First-principles data

Calculations on an Al-on-Hf substitution (AlHf) in HfZrO4 (hafnium zirconate) (No. 7) (atomically ordered alloy, global-minimum geometry for each charge state q) with DD-r2SCAN (remark: not checked against measurements) yield a charge-state -1 relaxation volume, Fermi level pinned to the valence band edge of -2.4 Å³, a defect relaxation volume in charge state -1 at EF = E_CBM of -4.5 Å³, a change in formation energy per unit tensile biaxial strain in the (001) plane for charge state -1 with the Fermi level at the valence band maximum of 52 meV/% and a formation energy strain slope, uniaxial tension ∥ [100], q = -1, EF − E_VBM = 0 of 4 meV/%. With r2SCAN, we obtain for Hf at an interstitial site (Hf_{i}) in zinc-blende SiGe (atomically ordered alloy, minimum-energy site along the migration pathway) (remark: not checked against measurements) a charge-state +1 relaxation volume, Fermi level pinned to the valence band edge of 17.2 Å³ and a defect relaxation volume in charge state +1 at EF = E_CBM of 14.4 Å³. With HSE06, we obtain for B on Mg's site next to interstitial H in MgO (Fm-3m) (in its lowest form at each charge) (remark: not checked against measurements) a charge-state +2 relaxation volume, Fermi level pinned to the valence band edge of 7.1 Å³, a defect relaxation volume in charge state +2 at EF = E_CBM of 27.7 Å³, a biaxial strain coefficient of the defect formation energy ((001) plane, tensile positive), lowest value over all orientations, charge state +2, Fermi energy at the valence-band edge of -124 meV/%, a (dE_f/dε_∥)_max over orientations, (001) biaxial strain, tension positive, q = +2, EF = E_VBM of -89 meV/%, a dE_f/dε for uniaxial stress ∥ [110] (ε > 0 in tension, q = +2, EF = E_VBM, min. over orientations) of -83 meV/% and a maximum strain derivative of the defect formation energy over orientations, uniaxial tension along [110], charge state +2, Fermi level at the VBM of -1 meV/%. Calculations on H at an interstitial site (H_{i}) in Pd (palladium) (No. 225) (energetically preferred site when zero-point energy is neglected, H in 4-fold Pd coordination) with r2SCAN (remark: run without spin, though r2SCAN would give the crystal moments; rough, from a coarse k-mesh) yield a trace of the relaxation volume tensor of 3.9 Å³. With PBEsol, we obtain for C at an interstitial site (C_{i}) in bcc elemental tantalum (ground-state configuration along the migration path) (remark: this method missed its lab check) a trace of the relaxation volume tensor of 8.0 Å³. Calculations on an O-on-C substitution next to F at an interstitial site (O_{C}–F_{i}) in 4H-carborundum (lowest-energy configuration for each charge state) with HSE06 (remark: not checked against measurements) yield a charge-state +1 relaxation volume, Fermi level pinned to the valence band edge of 9.5 Å³, a defect relaxation volume in charge state +1 at EF = E_CBM of 9.9 Å³, a change in formation energy per unit tensile biaxial strain in the (001) plane for charge state +1 with the Fermi level at the valence band maximum of -267 meV/%, a dE_f/dε for uniaxial stress ∥ [100] (ε > 0 in tension, q = +1, EF = E_VBM, min. over orientations) of -154 meV/% and a maximum strain derivative of the defect formation energy over orientations, uniaxial tension along [100], charge state +1, Fermi level at the VBM of -8 meV/%. With r2SCAN, we obtain for N on O's site next to Si on Ga's site in InGaZnO4 (P2/m) (with its cations ordered, in its lowest form at each charge) (remark: not checked against measurements) a charge-state +1 relaxation volume, Fermi level pinned to the valence band edge of -0.2 Å³ and a defect relaxation volume in charge state +1 at EF = E_CBM of 2.9 Å³. Calculations on a Li-on-Al substitution (LiAl) in beta-nickel monoaluminide with r2SCAN (remark: not checked against measurements) yield a trace of the relaxation volume tensor of -1.6 Å³, a dE_f/dε for biaxial strain in the (001) plane, tension positive of 13 meV/% and a dE_f/dε (uniaxial stress ∥ [100], tensile ε > 0) of 4 meV/%. With RPBE, we obtain for a substitutional W atom (WAu) in face-centered cubic gold (remark: the same calculation in PBEsol missed its lab check) a trace of the relaxation volume tensor of -1.8 Å³, a dE_f/dε for biaxial strain in the (111) plane, tension positive of 8 meV/% and a dE_f/dε (uniaxial stress ∥ [100], tensile ε > 0) of 1 meV/%. With RPBE, we obtain for a substitutional Pd atom (PdRh) in fcc elemental rhodium (remark: the same calculation in PBEsol missed its lab check) a trace of the relaxation volume tensor of 1.3 Å³, a dE_f/dε for biaxial strain in the (111) plane, tension positive of -29 meV/% and a dE_f/dε (uniaxial stress ∥ [100], tensile ε > 0) of -8 meV/%. Calculations on antisite Al on the Pd sublattice (AlPd) in PdAl (No. 198) with r2SCAN yield a relaxation volume in a 216-site supercell of 3.2 Å³ and a d_min(defect–Al) of 2.65 angstrom. Calculations on Al vacancy in Al3Lu (Pm-3m) with r2SCAN yield a relaxation volume in a 108-site supercell of 0.5 Å³. With HSE06, we obtain for a substitutional Cu atom (CuSi) in diamond cubic elemental silicon (No. 227) (lowest-energy configuration for each charge state) (remark: the spin is unsure) a charge-state -1 relaxation volume, Fermi level pinned to the valence band edge of -3.9 Å³, a defect relaxation volume in charge state -1 at EF = E_CBM of -1.0 Å³, a biaxial strain coefficient of the defect formation energy ((001) plane, tensile positive), lowest value over all orientations, charge state -1, Fermi energy at the valence-band edge of -121 meV/%, a (dE_f/dε_∥)_max over orientations, (001) biaxial strain, tension positive, q = -1, EF = E_VBM of 105 meV/%, a dE_f/dε for uniaxial stress ∥ [110] (ε > 0 in tension, q = -1, EF = E_VBM, min. over orientations) of -56 meV/% and a maximum strain derivative of the defect formation energy over orientations, uniaxial tension along [110], charge state -1, Fermi level at the VBM of 49 meV/%. With RPBE, we obtain for a substitutional Fe atom (FeNi) in fcc nickel (remark: this method missed its lab check) a trace of the relaxation volume tensor of 0.9 Å³, a dE_f/dε for biaxial strain in the (111) plane, tension positive of -14 meV/% and a dE_f/dε (uniaxial stress ∥ [100], tensile ε > 0) of -3 meV/%. With DD-r2SCAN, we obtain for a Ge-on-Al substitution (GeAl) in corundum (aluminum(III) oxide) (lowest-energy configuration for each charge state) (remark: not checked against measurements) a charge-state +1 relaxation volume, Fermi level pinned to the valence band edge of 1.4 Å³, a defect relaxation volume in charge state +1 at EF = E_CBM of 9.4 Å³, a change in formation energy per unit tensile biaxial strain in the (001) plane for charge state +1 with the Fermi level at the valence band maximum of 45 meV/% and a formation energy strain slope, uniaxial tension ∥ [100], q = +1, EF − E_VBM = 0 of 16 meV/%. With r2SCAN, we obtain for a S-on-Ni substitution (SNi) in NiSi2 (nickel disilicide) (No. 225) (remark: not checked against measurements) a trace of the relaxation volume tensor of 12.7 Å³, a dE_f/dε for biaxial strain in the (001) plane, tension positive of -78 meV/% and a dE_f/dε (uniaxial stress ∥ [100], tensile ε > 0) of -23 meV/%. With r2SCAN, we obtain for N on P's site in zinc-blende GaP (F-43m) (in its lowest form at each charge) (remark: not checked against measurements) an Ω_rel at q = 0 of -21.8 Å³, a formation energy sensitivity to equibiaxial tensile strain in the (001) plane for the defect with charge 0, ∂E_form/∂ε of 137 meV/% and a ∂E_form/∂ε for [110] uniaxial loading with free lateral relaxation, tensile strain positive, charge 0 of 67 meV/%. With DD-r2SCAN, we obtain for Pb on Ga's site in wurtzite GaN (P63mc) (in its lowest form at each charge) (remark: not checked against measurements) a charge-state -1 relaxation volume, Fermi level pinned to the valence band edge of 15.9 Å³, a defect relaxation volume in charge state -1 at EF = E_CBM of 9.9 Å³, a change in formation energy per unit tensile biaxial strain in the (001) plane for charge state -1 with the Fermi level at the valence band maximum of -262 meV/% and a formation energy strain slope, uniaxial tension ∥ [100], q = -1, EF − E_VBM = 0 of -88 meV/%. With DD-r2SCAN, we obtain for an oxygen divacancy (VO–VO) in zircon (ZrSiO4) (lowest-energy configuration for each charge state) (remark: not checked against measurements) a charge-state +4 relaxation volume, Fermi level pinned to the valence band edge of 5.3 Å³, a defect relaxation volume in charge state +4 at EF = E_CBM of 22.5 Å³, a change in formation energy per unit tensile biaxial strain in the (001) plane for charge state +4 with the Fermi level at the valence band maximum of -128 meV/% and a formation energy strain slope, uniaxial tension ∥ [100], q = +4, EF − E_VBM = 0 of -61 meV/%. Calculations on Ca on Hf's site in monoclinic HfO2 (P21/c) (in its lowest form at each charge) with r2SCAN (remark: a doubtful state; not checked against measurements) yield an Ω_rel at q = 0 of 5.8 Å³, a formation energy sensitivity to equibiaxial tensile strain in the (001) plane for the defect with charge 0, ∂E_form/∂ε of -140 meV/% and a ∂E_form/∂ε for [100] uniaxial loading with free lateral relaxation, tensile strain positive, charge 0 of -53 meV/%. With r2SCAN, we obtain for C at an interstitial site (C_{i}) in TaN (tantalum(III) nitride) (No. 187) (most stable site, C takes a site of N and pushes that atom out, C next to 1 N, host N displaced off the lattice sites) (remark: rough, from a coarse k-mesh) a trace of the relaxation volume tensor of 13.0 Å³. Calculations on F on O's site next to a vacancy of O in HfSiO4 (I41/amd) (in its lowest form at each charge) with r2SCAN (remark: not checked against measurements) yield a charge-state +1 relaxation volume, Fermi level pinned to the valence band edge of -2.8 Å³, a defect relaxation volume in charge state +1 at EF = E_CBM of 1.2 Å³, a change in formation energy per unit tensile biaxial strain in the (001) plane for charge state +1 with the Fermi level at the valence band maximum of 44 meV/%, a dE_f/dε for uniaxial stress ∥ [100] (ε > 0 in tension, q = +1, EF = E_VBM, min. over orientations) of -14 meV/% and a maximum strain derivative of the defect formation energy over orientations, uniaxial tension along [100], charge state +1, Fermi level at the VBM of 55 meV/%. Calculations on a F-on-O substitution next to the O vacancy (FO–VO) in beta-gallium sesquioxide (lowest-energy configuration for each charge state) with HSE06 (remark: the pair may not be bound; not checked against measurements) yield a charge-state +3 relaxation volume, Fermi level pinned to the valence band edge of 4.9 Å³, a defect relaxation volume in charge state +3 at EF = E_CBM of 27.1 Å³, a change in formation energy per unit tensile biaxial strain in the (001) plane for charge state +3 with the Fermi level at the valence band maximum of -4 meV/% and a formation energy strain slope, uniaxial tension ∥ [100], q = +3, EF − E_VBM = 0 of 47 meV/%. Calculations on Mg on Si's site in alpha-quartz SiO2 (P3221) (in its lowest form at each charge) with DD-r2SCAN (remark: not checked against measurements) yield a charge-state -2 relaxation volume, Fermi level pinned to the valence band edge of 15.0 Å³, a defect relaxation volume in charge state -2 at EF = E_CBM of -26.3 Å³, a change in formation energy per unit tensile biaxial strain in the (001) plane for charge state -2 with the Fermi level at the valence band maximum of -79 meV/%, a dE_f/dε for uniaxial stress ∥ [100] (ε > 0 in tension, q = -2, EF = E_VBM, min. over orientations) of -51 meV/% and a maximum strain derivative of the defect formation energy over orientations, uniaxial tension along [100], charge state -2, Fermi level at the VBM of 1 meV/%. With r2SCAN, we obtain for B on Al's site next to Ge on Al's site in wurtzite AlN (P63mc) (in its lowest form at each charge) (remark: not checked against measurements) a charge-state +1 relaxation volume, Fermi level pinned to the valence band edge of -9.3 Å³, a defect relaxation volume in charge state +1 at EF = E_CBM of -2.5 Å³, a change in formation energy per unit tensile biaxial strain in the (001) plane for charge state +1 with the Fermi level at the valence band maximum of 294 meV/%, a dE_f/dε for uniaxial stress ∥ [100] (ε > 0 in tension, q = +1, EF = E_VBM, min. over orientations) of 100 meV/% and a maximum strain derivative of the defect formation energy over orientations, uniaxial tension along [100], charge state +1, Fermi level at the VBM of 114 meV/%. Calculations on H at an interstitial site (H_{i}) in sphalerite-type cadmium(II) telluride (lowest-energy configuration for each charge state) with HSE06 (remark: not checked against measurements) yield a charge-state -1 relaxation volume, Fermi level pinned to the valence band edge of 0.3 Å³, a defect relaxation volume in charge state -1 at EF = E_CBM of -13.5 Å³, a biaxial strain coefficient of the defect formation energy ((001) plane, tensile positive), lowest value over all orientations, charge state -1, Fermi energy at the valence-band edge of -4 meV/%, a (dE_f/dε_∥)_max over orientations, (001) biaxial strain, tension positive, q = -1, EF = E_VBM of 6 meV/%, a dE_f/dε for uniaxial stress ∥ [110] (ε > 0 in tension, q = -1, EF = E_VBM, min. over orientations) of -11 meV/% and a maximum strain derivative of the defect formation energy over orientations, uniaxial tension along [110], charge state -1, Fermi level at the VBM of 17 meV/%. With r2SCAN (VASP), we obtain for Y_Ru at the (111) intrinsic stacking fault in Ru (elemental ruthenium) (No. 225) a relaxation volume far from the fault of 11.9 Å³. With HSE06, we obtain for an Au-on-Si substitution (AuSi) in beta-trisilicon tetranitride (lowest-energy configuration for each charge state) (remark: not checked against measurements) a charge-state -2 relaxation volume, Fermi level pinned to the valence band edge of 14.8 Å³ and a defect relaxation volume in charge state -2 at EF = E_CBM of 10.4 Å³. Calculations on a C self-interstitial next to H at an interstitial site (C_{i}–H_{i}) in cubic diamond (carbon) (lowest-energy configuration for each charge state) with HSE06 yield an Ω_rel at q = 0 of 12.5 Å³, a min. slope of formation energy vs. (001) biaxial tensile strain across orientational variants of the defect, charge 0 of -822 meV/%, a (dE_f/dε_∥)_max over orientations, (001) biaxial strain, tension positive, q = 0 of -294 meV/%, a lowest slope of formation energy vs. tensile strain among defect orientations, uniaxial stress along [110], charge 0 of -428 meV/% and a highest slope of formation energy vs. tensile strain among defect orientations, uniaxial stress along [110], charge 0 of -143 meV/%. Calculations on O on F's site next to interstitial H in CaF2 (Fm-3m) (in its lowest form at each charge) with DD-r2SCAN (remark: not checked against measurements) yield a charge-state +1 relaxation volume, Fermi level pinned to the valence band edge of 7.4 Å³ and a defect relaxation volume in charge state +1 at EF = E_CBM of 18.8 Å³. With DD-r2SCAN, we obtain for an O self-interstitial (O_{i}) in monoclinic zirconium(IV) oxide (lowest-energy configuration for each charge state) (remark: not checked against measurements) a charge-state +2 relaxation volume, Fermi level pinned to the valence band edge of 3.2 Å³, a defect relaxation volume in charge state +2 at EF = E_CBM of 3.8 Å³, a change in formation energy per unit tensile biaxial strain in the (001) plane for charge state +2 with the Fermi level at the valence band maximum of -67 meV/% and a formation energy strain slope, uniaxial tension ∥ [100], q = +2, EF − E_VBM = 0 of 22 meV/%. With r2SCAN (VASP), we obtain for Sb_As at the (111) intrinsic stacking fault in GaAs (gallium monoarsenide) (No. 216) (net charge 0 e) a relaxation volume far from the fault of 11.2 Å³.